DFT (r2SCAN) run on Fe2RhAu (space group P4/mmm), neutral antisite Fe on the Rh sublattice, pure-element reservoirs, 32-atom supercell (remark: doubtful: the cells may differ in a second way, such as a distortion that only some of them made, so their differences needn't come from the stated change) finished: formation energy = 0.56 eV
MACE-MPA-0 (machine-learned potential) run on wurtzstannite Cu2ZnSiSe4, Pb replacing Zn, 1-in-4 replacement finished: substitution energy = 0.99 eV
r2SCAN+D3(BJ) run on In5AlN5As (space group P1), Ga replacing In (site 3 of 5), 1-in-10 replacement finished: substitution energy = -0.04 eV
r2SCAN+rVV10 run on ilmenite-type CaSnO3, Co replacing Sn, 1-in-8 replacement finished: net spin moment of the cell = 5 μB, largest spin moment on one atom = 3.217 μB
WC run on Al3B2N5 (space group R3m), neutral vacant N site (site 5 of 5), 40-atom host supercell (remark: doubtful: the moment doesn't fit the electron count, so bands are partly filled on this k-mesh) finished: net spin moment of the cell = 0.875 μB, largest spin moment on one atom = 0.181 μB
r2SCAN+SOC run on B5PAs2Sb2(010) (space group Imm2), 3.5 Å thick film (remark: doubtful: it includes the strain energy of another functional's geometry) finished: surface energy = 0.98 J/m²
mBEEF run on YZr4N4(001) (space group I4/m), 4.5 Å thick film finished: density of states within about 0.2 eV of the Fermi level = 0.416 states/eV per atom
r2SCAN+rVV10 run on FePtPdCu (space group I-4m2), Pb replacing Pd, 1-in-8 replacement finished: density of states within about 0.4 eV of the Fermi level = 0.435 states/eV per atom, spin polarisation near the Fermi level = -45.13 %, largest spin moment on one atom = 3.472 μB
hybrid DFT (HSE06) run on Ti2TaW2N5 (space group P3m1), neutral W-on-Ti antisite (site 2 of 2), 40-atom cell, from the pure elements (remark: doubtful: it includes the strain energy of another functional's geometry) finished: formation energy = 1.57 eV
DFT (PBEsol) run on SnHf2MoS8 (space group C2/m), neutral vacant S site (next to 2 Hf and 1 Mo), pure-element reservoirs, 24-atom supercell finished: formation energy = 1.69 eV
AM05 run on La8Sb5Te (space group I-4) finished: density of states within about 0.4 eV of the Fermi level = 0.954 states/eV per atom
DFT (r2SCAN) run on ordered Zn0.25Hg0.75Se (space group Cm) finished: bulk modulus = 51 GPa
MACE-MPA-0 (machine-learned potential) run on Ti2Ta2NbRu5 (space group P4/mmm) finished: volume = 15.5 Å³ per atom
hybrid DFT (HSE06) run on V3Al(010) (space group Cmmm), 4.2 Å thick film finished: density of states within about 0.2 eV of the Fermi level = 0.743 states/eV per atom
r2SCAN+SOC run on Ru2Al3 (space group I4/mmm), Ga replacing Ru, 1-in-18 replacement finished: density of states within about 0.4 eV of the Fermi level = 0.237 states/eV per atom
DFT (r2SCAN) run on B2 NiMn (space group Pm-3m), Cd substituting for Mn, 1 in 16 finished: lattice constant a = 2.930 Å, mean distance from the doped site to its 8 nearest neighbours = 2.611 Å, change in volume per atom = 1.097 %
r2SCAN+rVV10 run on Zr3Pd2In(110) (space group P4/mmm), 6.6 Å thick film finished: work function = 3.85 eV
hybrid DFT (HSE06) run on MgCu3Zn2, (10-10) thin film, approximately 11 Å thick, with Pt on the outermost Cu sites finished: density of states within about 0.2 eV of the Fermi level = 0.252 states/eV per atom
DFT (r2SCAN) run on Sr2Pt4Ga3As (space group C222), neutral Pt interstitial, 30-atom cell finished: density of states within about 0.4 eV of the Fermi level = 0.369 states/eV per atom
DFT (PBEsol) run on PtPdSi (space group Amm2) finished: calculated band gap = 0.00 eV
hybrid DFT (HSE06) run on NaBa2Sr2Ta3O12 (space group Fmmm) finished: calculated band gap = 4.62 eV
DFT (r2SCAN) run on SrZnOTe (space group P63mc) finished: formation energy = -1.83 eV per atom
DFT (r2SCAN) run on KCdBiCl6(11-20) (space group P312), 10.4 Å thick film finished: mean distance to the nearest neighbour = 2.618 Å, distance between the film's outermost nuclei = 10.13 Å, shortest distance between two atoms = 2.405 Å
DFT (r2SCAN) run on Sc6Al2N (space group Fm-3m), neutral vacant Sc site, 36-atom host supercell finished: density of states within about 0.4 eV of the Fermi level = 0.809 states/eV per atom
DFT (r2SCAN) run on CuIn4 (space group C2/m) finished: density of states within about 0.4 eV of the Fermi level = 0.370 states/eV per atom
DFT (r2SCAN) run on Hf2ZrNbN4 (space group P4/mmm), neutral vacant Nb site, pure-element reservoirs, 32-atom supercell (remark: doubtful) finished: formation energy = 0.30 eV
DFT (r2SCAN) run on SnSiGe4C2 (space group Pm) finished: calculated band gap = 0.00 eV
DFT-LDA run on alpha-PbO2-type MnF2, neutral vacant Mn site, 24-atom host supercell finished: net spin moment of the cell = 3 μB, largest spin moment on one atom = 4.801 μB
r2SCAN0 run on La2HfO5 (space group Cmcm) finished: calculated widest gap near the Fermi level = 5.987 eV, calculated gap between filled and empty levels = 5.987 eV
DFT-LDA run on Zr4CoPt(101) (space group P4/mcc), 6.2 Å thick film (remark: doubtful: it includes the strain energy of another functional's geometry) finished: surface energy = 2.21 J/m²
DFT (PBEsol) run on AgAu5In4Sb4 (space group P-1) (remark: doubtful: a label or description may not fit the structure that was computed) finished: energy of mixing from Au3In2Sb2 and Ag3In2Sb2 in the C2/m structure = -1.422 meV/atom
DFT (r2SCAN) run on HfTa5Ir10 (space group P2/m) finished: volume = 15.6 Å³ per atom